Computed values

compound, space group, method, result
TiMnPt2Ga2, P-3m1, DFT-r2SCAN, imaginary part of the interband dielectric function at 3 eV 12; imaginary part of the interband dielectric function at 5 eV 9.7
TlCr₃Se₅, C2/m, DFT-r2SCAN, enthalpy of formation -0.8 eV/atom
KTlCaBr₆, P3̄1c, r2SCAN+rVV10, DOS-weighted average of E − E_VBM over occupied Br 4p states -0.92 eV
TiNbMn, Imma, DFT-r2SCAN, average volume per atom 16 Å³ per atom
ScIr₂Si₄, Pnma, DFT-r2SCAN, ε1 at 633 nm 10; imaginary relative permittivity (2nk) at 633 nm 13
NaPuF₄, P4/mmm, DFT-r2SCAN, electron DOS mass mde 18 m_e; effective density of states at the conduction band edge at 300 K 1.9e+21 cm⁻³; spacing of the two lowest conduction bands in the spin channel of the CBM 0.50 eV; density-of-states mass md* for holes 25 m_e; effective valence band density of states (300 K) 3.2e+21 cm⁻³; spacing between the uppermost valence band and the next one of like spin 0.03 eV
AcCuMgSe3, P21/m, DFT-r2SCAN, mean Bader basin volume V_Bader of Cu 13.3 Å³; mean Bader basin volume V_Bader of Mg 6.2 Å³; mean Bader basin volume V_Bader of Ac 25.0 Å³; mean Bader basin volume V_Bader of Se 33.5 Å³
Ba₂N₂Te, C2/c, r2SCAN+rVV10 shifted to the HSE06 gap, "real part of the refractive index at 589 nm with the electric field 24° off the b axis 3.12; refractive index (589 nm, 32° from c) 2.40; refractive index for 589 nm light polarised at an angle of 16° to the a-axis 2.35"
Ni₃Ge₂S₂, R3̄m, DFT-r2SCAN, ε1 at 633 nm 1.4; imaginary relative permittivity (2nk) at 633 nm 20
Mg₂TeO₅, C2/c, DFT-r2SCAN, conduction-band effective mass 0.48 m_e
CuGaZrS₃, Cmcm, DFT-HSE06, calculated Eg 1.2 eV
Pd₅Pt₆Sb, Immm, DFT-r2SCAN, "plasma frequency ωp 4.02 eV; rms electron group velocity at EF 2.81 ×10⁵ m/s; resistivity–mean free path product (ρλ) 9.83 ×10⁻¹⁶ Ω m²; ħω_p,min 3.72 eV; Drude plasma energy (maximum over directions) 4.29 eV; ρλ product along the best axis 8.88 ×10⁻¹⁶ Ω m²"